Task: estimate the HSE06 result for Pd7Mn in Fm-3m, #225 (on the lattice of MnFe7).
Answer: lowest optical phonon at the zone centre (negative if imaginary) 112.8 cm⁻¹